First-principles data

| formula | symmetry | case | theory | vacuum work function [eV] |
|---|---|---|---|---|
| rhombohedral AsTe₃(10-14) surface | R-3m, rhombohedral | - | r2SCAN+rVV10 | 4.7 |
| trigonal indium(I) selenide (In₂Se) | P-3m1, trigonal | (10-10) slab | r2SCAN+rVV10 | 3.8 |
| MnOs | Pmma | (011) surface | DFT (r2SCAN) | 4.6 |
| Zr5Si3B | P63/mcm | (10-12) surface | DFT (r2SCAN) | 3.8 |
| cubic RaRhP(110) surface | P2₁3, cubic | - | DFT (r2SCAN) | 1.9 |
| orthorhombic Nb₅Al(100) surface | Cmmm, orthorhombic | - | DFT (r2SCAN) | 4.6 |
| orthorhombic Hf₂AlGe₃(100) surface | Amm2, orthorhombic | - | DFT (r2SCAN) | 4.4 |
| orthorhombic BaAu₃Cd₂(201) surface | Pnma, orthorhombic | - | DFT (r2SCAN) | 3.2 |